diffusion Monte Carlo on cohesion (with LDA's fixed nodes) run on SbSeI (P3m1) finished: E_coh (DMC) = 2.40 eV atom⁻¹
diffusion Monte Carlo on cohesion (with LDA's fixed nodes) run on matlockite (PbClF) (P4/nmm) finished: E_coh (DMC) = 3.74 eV atom⁻¹
diffusion Monte Carlo on cohesion (with LDA's fixed nodes) run on YScO3 (Pnma) finished: E_coh (DMC) = 7.23 eV atom⁻¹
diffusion Monte Carlo on cohesion (with LDA's fixed nodes) run on Cs3SbS4 (Pnma) finished: E_coh (DMC) = 3.24 eV atom⁻¹
diffusion Monte Carlo on cohesion (with LDA's fixed nodes) run on Ba2Ca2As2O (I4/mmm) finished: E_coh (DMC) = 4.22 eV atom⁻¹
diffusion Monte Carlo on cohesion (with LDA's fixed nodes) run on Na2TeO4 (Pbcn) finished: E_coh (DMC) = 3.61 eV atom⁻¹
diffusion Monte Carlo on cohesion (with LDA's fixed nodes) run on Cs2NaLi2I5 (C2/m) finished: E_coh (DMC) = 2.92 eV atom⁻¹
diffusion Monte Carlo on cohesion (with LDA's fixed nodes) run on SbNS2Cl6 (Immm) finished: E_coh (DMC) = 2.56 eV atom⁻¹
diffusion Monte Carlo on cohesion (with LDA's fixed nodes) run on TeSe3O8 (Pm) finished: E_coh (DMC) = 3.34 eV atom⁻¹
diffusion Monte Carlo on cohesion (with LDA's fixed nodes) run on KHI2 (I4/mcm) finished: E_coh (DMC) = 2.31 eV atom⁻¹
diffusion Monte Carlo on cohesion (with LDA's fixed nodes) run on BaSrBe4P4 (Cmmm) finished: E_coh (DMC) = 3.81 eV atom⁻¹
diffusion Monte Carlo on cohesion (with LDA's fixed nodes) run on Ca3SbN (Pm-3m) finished: E_coh (DMC) = 3.80 eV atom⁻¹
diffusion Monte Carlo on cohesion (with LDA's fixed nodes) run on Be10Al2C5N2 (R3m) finished: E_coh (DMC) = 5.18 eV atom⁻¹
diffusion Monte Carlo on cohesion (with LDA's fixed nodes) run on BeZr6Br12 (R-3) finished: E_coh (DMC) = 4.28 eV atom⁻¹
diffusion Monte Carlo on cohesion (with LDA's fixed nodes) run on Ca7Zr3Sb2O18 (P1) finished: E_coh (DMC) = 6.07 eV atom⁻¹
diffusion Monte Carlo on cohesion (with LDA's fixed nodes) run on CuPN2 (I-42d) finished: E_coh (DMC) = 4.29 eV atom⁻¹